DFT results

Q: What does HSE06 give for the (0001) surface plane of CuZnAs [P-3m1, no. 164] (21.6 Å thick layer)?
A: The computed electronic band gap is 0.0 eV.

Task: estimate the HSE06 result for a Ti-on-In substitution (Ti_{In}) in In2SSe2 [I4_1md, no. 109] (1 of 12 replaced).
Answer: computed occupied-unoccupied gap 1.794 eV, net spin magnetic moment per cell 1 μ_B and max. atomic spin moment m_s 0.844 μ_B